Computed values

YScCSe in R3m, (11$\bar{2}$0) slab, 5.4 Å slab by DFT (PBEsol) => surface energy 1.5 J/m²
SrHfPt in P4/nmm, (100) surface, 9.3 Å film by r2SCAN meta-GGA => surface energy 1.2 J/m²
Ca$_2$Au$_2$PSb in P3m1, (11$\bar{2}$0) slab, 6.7 Å slab by HSE06 hybrid DFT (remark: doubtful: it includes the strain energy of another functional's geometry) => surface energy 0.5 J/m²
Ba$_2$Cu$_3$Se$_2$O$_2$ in I4/mmm, (100) slab, 6.0 Å slab by r2SCAN meta-GGA => surface energy 0.8 J/m²
MgHgSe$_2$ in Pna2$_1$, (100) slab, 14.8 Å slab by HSE06 hybrid DFT => surface energy 0.3 J/m²
Pd$_3$As$_2$ in Ibam, (010) slab, 20.5 Å slab by r2SCAN meta-GGA => surface energy 0.6 J/m²
SrRuFeO$_6$ in P312, (11$\bar{2}$0) slab, 5.0 Å slab by r2SCAN meta-GGA => surface energy 0.6 J/m²
SmAgPb in P6$_3$mc, (10$\bar{1}$0) slab, 4.2 Å slab by DFT (PBEsol) => surface energy 1.0 J/m²
Y$_3$NiAl$_3$Ge$_2$ in P$\bar{6}$2m, (10$\bar{1}$0) slab, 17.9 Å slab by HSE12s (remark: doubtful: it includes the strain energy of another functional's geometry) => surface energy 1.2 J/m²
BeH$_2$ in I$\bar{4}$2d, (110) slab, 11.1 Å slab by HSE06 hybrid DFT => surface energy 0.9 J/m²
InSnSb in R3m, (11$\bar{2}$0) slab, 4.2 Å slab by r²SCAN+SOC => surface energy 0.4 J/m²
KNaCdSnS$_4$ in I$\bar{4}$, (100) slab, 17.4 Å slab by r²SCAN+rVV10 => surface energy 0.5 J/m²
InNiGe in F$\bar{4}$3m, (110) slab, 4.2 Å slab by DFT-LDA (remark: doubtful: it includes the strain energy of another functional's geometry) => surface energy 1.2 J/m²
MgPdAu$_6$ in I4/mmm, (100) slab, 8.0 Å slab by EAM (force field) => surface energy 1.0 J/m²
LiBaGaP$_2$ in C2/m, (110) slab, 7.6 Å slab by GAM (remark: doubtful: it includes the strain energy of another functional's geometry) => surface energy 0.7 J/m²
RuCuZn$_2$ in Fm$\bar{3}$m, (110) slab, 6.2 Å slab by HSE06 hybrid DFT (remark: doubtful: it includes the strain energy of another functional's geometry) => surface energy 1.6 J/m²
CdZn$_4$SSe$_4$ in I$\bar{4}$m2, (100) slab, 8.0 Å slab by r²SCAN+SOC (remark: doubtful: it includes the strain energy of another functional's geometry) => surface energy 0.4 J/m²
Ba2ThCu2S5 in C2/m, (010) surface, 4.1 Å film by r2SCAN meta-GGA => surface energy 0.6 J/m²
TiAuZn$_2$ in F$\bar{4}$3m, (110) slab, 8.8 Å slab by r2SCAN meta-GGA => surface energy 1.3 J/m²
BaAu3Si in I4mm, (100) surface, 4.7 Å film by PET-OMat-S (machine-learned potential) => surface energy 0.6 J/m²
MnNiSe$_2$ in P$\bar{3}$m1, (10$\bar{1}$0) slab, 12.6 Å slab by r2SCAN meta-GGA => surface energy 0.5 J/m²
Ti$_3$Co$_2$Cu in P$\bar{3}$m1, (10$\bar{1}$0) slab, 10.9 Å slab by r2SCAN meta-GGA (remark: doubtful) => surface energy 2.4 J/m²
Sc3NiZn2 in P4/mmm, (101) surface, 12.3 Å film by DFT-LDA (remark: doubtful: it includes the strain energy of another functional's geometry) => surface energy 1.7 J/m²
Nb7Ru in I4/mmm, (100) surface, 6.9 Å film by HSE06 hybrid DFT (remark: doubtful: it includes the strain energy of another functional's geometry) => surface energy 2.6 J/m²
TiIrCoGe in I$\bar{4}$m2, (100) slab, 3.8 Å slab by vdW-DF-cx (remark: doubtful: it includes the strain energy of another functional's geometry) => surface energy 2.4 J/m²
Hf$_4$CuP in P4/mcc, (101) slab, 8.1 Å slab by r²SCAN+SOC (remark: doubtful: it includes the strain energy of another functional's geometry) => surface energy 2.0 J/m²
Pd$_2$AuAg$_2$In$_2$ in C2/m, (100) slab, 4.6 Å slab by DFT (PBEsol) => surface energy 1.1 J/m²
Cs$_2$Rb$_2$OAt$_2$ in I4/mmm, (100) slab, 11.3 Å slab by r2SCAN meta-GGA => surface energy 0.2 J/m²
BiGaSe$_3$ in P2$_1$/m, (010) slab, 15.6 Å slab by r2SCAN meta-GGA (remark: doubtful: it includes the strain energy of another functional's geometry) => surface energy 0.2 J/m²
InAl$_2$Sb$_3$ in Cc, (010) slab, 20.0 Å slab by MACE-MPA-0 (machine-learned potential) => surface energy 0.5 J/m²
Sc$_5$Sb$_4$S in I4/mmm, (001) slab, 14.2 Å slab by HSE03 (remark: doubtful: it includes the strain energy of another functional's geometry) => surface energy 0.6 J/m²
AgCuO$_2$ in P2$_1$/c, (010) slab, 6.5 Å slab by r²SCAN+D4+SOC (remark: doubtful: it includes the strain energy of another functional's geometry) => surface energy 1.6 J/m²